We ran r2SCAN meta-GGA on KUSiO5(OH) in No. 4 and found that its computed band gap is 2.55 eV.

When Au3InSn2 in No. 139 is calculated with r2SCAN meta-GGA, the computed band gap is 0.00 eV.

When Ni3Pd4 in No. 12 is calculated with r2SCAN meta-GGA, the computed band gap is 0.00 eV.

We ran HSE06 hybrid DFT on Bi3AsS6 in No. 36 and found that its computed band gap is 1.95 eV.

We ran HSE06 hybrid DFT on KLaPdO3 in C2/m and found that its computed band gap is 2.17 eV.

When Rb4TlI5 in No. 71 is calculated with r2SCAN+rVV10, the computed band gap is 3.74 eV.

When BeAsBr in No. 63 is calculated with HSE06 hybrid DFT, the computed band gap is 2.14 eV.

When IrCu3Al6 in No. 156 is calculated with r2SCAN meta-GGA, the computed band gap is 0.00 eV.

When Ba2IrO6 in No. 186 is calculated with HSE06 hybrid DFT, the computed band gap is 0.00 eV.

We ran r2SCAN+rVV10 on CsNp2Cl6 in C2/m and found that its computed band gap is 0.45 eV.

When CuCdF5 in No. 2 is calculated with HSE06 hybrid DFT, the computed band gap is 3.06 eV.

When KCoTaS3 in No. 11 is calculated with HSE06 hybrid DFT, the computed band gap is 0.07 eV.

In the lab, CsPbPSe4 (Pnma) shows a band gap of 2.08 eV (orthorhombic). We ran HSE06 hybrid DFT on CsPbPSe4 in No. 62 and found that its computed band gap is 2.35 eV.

We ran HSE06 hybrid DFT on CuMnSb2Se5 in No. 36 and found that its computed band gap is 0.00 eV.

We ran r2SCAN meta-GGA on Y2Sc5Zr in Pbam and found that its computed band gap is 0.00 eV.

When PbTh(AsO4)2 in No. 12 is calculated with HSE06 hybrid DFT, the computed band gap is 5.52 eV.